{"formula": "rutile manganese(II) fluoride", "sg": "#136", "expt.": "ordered moment 5 μB (rutile, for Mn)", "xc": "WC", "remark": "not the ground state", "largest local magnetic moment (spin contribution) [Bohr magnetons]": 4.479}
{"formula": "platinum disulfide", "sg": "#164", "case": "2D form, thickness of 4 layers", "xc": "PBE+D3(BJ)", "cleavage energy Ecl [J/m^2]": 0.6}
{"formula": "K4BePAs", "sg": "R3m", "case": "neutral P-on-Be antisite, 28-atom cell", "xc": "PBE", "avg. 1NN radial relaxation around the defect (+ outward, − inward) [Å]": -0.049, "largest displacement of a host atom [Å]": 0.395}
{"formula": "W2S3Se", "sg": "P-3m1", "case": "Br substituting for Se, 1 in 6", "xc": "r2SCAN+rVV10", "energy of substitution [eV]": 1.4}